When a neutral vacancy on the ruthenium sublattice (next to 12 Ru) in Rh1 Ru2 (P-3m1) (54-atom cell, Rh-rich) is calculated with PBEsol (remark: doubtful), the formation energy is 2.90 eV.